Si: the Si(001) surface with 1 Cl, 2 F and 1 H added, structure b7fb4c by PBEsol → energy from the start -1.59 eV
HfO2: monoclinic HfO2 with 1 F, 3 O and 1 Si added, and 1 Hf removed, in charge state −1, structure 44ef56 by PBEsol → energy from the start -2.07 eV